Computed values

compound & space group & system & method & result \\
\hline
Co3PdB2 & Fmm2 & +3% uniaxial strain along [001] & GGA-PBEsol & longest Co bond length in the first coordination shell 2.744 Å; average transverse strain -1.102 % \\
FeCoPtNi & Pmmm & +2.4% biaxial strain in the (010) plane & GGA-PBEsol & longest Co bond length in the first coordination shell 2.632 Å; lattice strain Δd/d0 of the (010) planes -2.906 % \\
IrCoSi2 & P21 & +2% uniaxial strain along [100] & GGA-PBEsol & longest Co bond length in the first coordination shell 2.910 Å; average transverse strain -0.722 % \\
Fe5CoNi2B8 & Pm & +2% uniaxial strain along [100] & GGA-PBEsol & longest Co bond length in the first coordination shell 2.132 Å; average transverse strain -0.670 % \\
CoNiGeSi & Pmc21 & - & GGA-PBEsol & longest Co bond length in the first coordination shell 2.364 Å \\
MnCoNi2 & Pmmm & - & GGA-PBEsol & longest Co bond length in the first coordination shell 2.470 Å \\
FeCo3Ni & Cm & -1.5% biaxial strain in the (001) plane & GGA-PBEsol & longest Co bond length in the first coordination shell 2.503 Å; lattice strain Δd/d0 of the (001) planes 1.563 % \\
La2Co3Cu3 & Pmmm & - & DFT-LDA & longest Co bond length in the first coordination shell 2.950 Å \\
CoWP & Pnma & +1% uniaxial strain along [010] & GGA-PBEsol & longest Co bond length in the first coordination shell 2.320 Å; average transverse strain -0.313 % \\
YNbCoAu & Amm2 & at 3 GPa & r²SCAN & longest Co bond length in the first coordination shell 2.720 Å; (V − V0)/V0 -2.486 % \\
Fe8Co5Ni3 & P2/m & +1.6% biaxial strain in the (001) plane & GGA-PBE & longest Co bond length in the first coordination shell 3.118 Å; lattice strain Δd/d0 of the (001) planes -1.692 % \\
CoNi2Cu3Sn2 & Pm & -3% uniaxial strain along [100] & GGA-PBEsol & longest Co bond length in the first coordination shell 2.735 Å; average transverse strain 1.121 % \\